Calculated properties

According to DFT (PBEsol), hcp Pd in P63/mmc has a lowest zone-centre optic mode frequency (negative when imaginary) of 68.87 cm^-1. At the DFT (r2SCAN) level, Ga₃AlAs₂Bi₂ in Cm shows a lowest zone-centre optic mode frequency (negative when imaginary) of 37.16 cm^-1. According to PET-OMAD-S (machine-learned potential), TiWN in P4/nmm has a lowest zone-centre optic mode frequency (negative when imaginary) of 87.31 cm^-1. According to DFT (r2SCAN), cubic silver(I) oxide has a lowest zone-centre optic mode frequency (negative when imaginary) of 45.38 cm^-1. At the DFT (PBEsol) level, tungsten molybdenum oxide (WMoO₆) in P4/nmm (biaxial ε∥ = +1%, (110) plane) shows a lowest zone-centre optic mode frequency (negative when imaginary) of -234.0 cm^-1. At the DFT (r2SCAN) level, gallium nitride (Ga₄N) in Pm-3m shows a lowest zone-centre optic mode frequency (negative when imaginary) of -140.8 cm^-1. According to DFT (PBE), wurtzite GaN in P63mc has a lowest zone-centre optic mode frequency (negative when imaginary) of 137.5 cm^-1. According to DFT (PBE), the Zn-In compound ZnIn in P-6m2 has a lowest zone-centre optic mode frequency (negative when imaginary) of 72.44 cm^-1. According to DFT (PBE), L12 ZrIr₃ (biaxial ε∥ = -0.5%, (001) plane) has a lowest zone-centre optic mode frequency (negative when imaginary) of 134.8 cm^-1. According to Stillinger-Weber (force field), Hg₂STe in P3m1 has a lowest zone-centre optic mode frequency (negative when imaginary) of 45.12 cm^-1. At the DFT (PBEsol) level, the Au-Cd compound Au₃Cd in Pm-3m shows a lowest zone-centre optic mode frequency (negative when imaginary) of 74.76 cm^-1. According to PBE+D3(BJ), a nanosheet of gallium telluride has a lowest zone-centre optic mode frequency (negative when imaginary) of 42.55 cm^-1. At the PET-OMat-S (machine-learned potential) level, sodium palladium iodide (Na₂PdI₆) in I4/mmm shows a lowest zone-centre optic mode frequency (negative when imaginary) of -64.02 cm^-1. According to GFN1-xTB (tight binding), PbSi2N4 in Imma has a lowest zone-centre optic mode frequency (negative when imaginary) of 82.09 cm^-1. According to Vashishta (force field), 3C-silicon carbide ([110] axis strained uniaxially by +3%) has a lowest zone-centre optic mode frequency (negative when imaginary) of 834.9 cm^-1. According to DFT (PBE), tetragonal ZrOS in P4/nmm (-3% uniaxial strain along [110]) has a lowest zone-centre optic mode frequency (negative when imaginary) of 159.8 cm^-1.